We ran r²SCAN+rVV10 on the (001) surface of Sb3AsS4Br4 (space group P1) and found that its surface energy per unit area is 0.26 J m⁻².

When the (001) surface of RbSr3Cu11FeO16 (space group Cm) is calculated with r2SCAN meta-GGA (remark: may be polar), the surface energy per unit area is 0.78 J m⁻².